Calculated properties

We ran HSE06 on CeOsGa intermetallic [#12] and found that its calculated band gap is 0.0 eV.
We ran PBEsol, at 300 K with vibrations on cesium thallium gallium fluoride (Cs2TlGaF6) [#225] and found that its atomic volume at room temperature with phonon contributions (PBEsol) is 19.53 Å³ per atom.